{"formula": "Ce3Pt3Sb4", "sg": "I-43d", "measured": "band gap 0.08 eV", "xc": "HSE06", "computed least direct gap [eV]": 0.85, "computed band gap with spin-orbit coupling [eV]": 0.57}